Computed values

According to SOGGA, Ti₂NbPd (110) in #123 (11.2-Å-thick slab) has a theoretical E_gap of 0.00 eV.

According to DFT-LDA, UPdIn in #189 has a mean atomic volume of 20.2 Å³/atom.

According to HSE06 hybrid DFT, Cu₂SnSSe₂ (110) in #36 (17.6-Å-thick slab) has a theoretical Eg^dir of 0.874 eV.

According to r2SCAN meta-GGA, a neutral Ta vacancy in Rb₂TaSCl₅ in #107 (36-site supercell, all Δμ = 0 relative to the elemental phases) has a defect formation enthalpy ΔHf of 7.36 eV.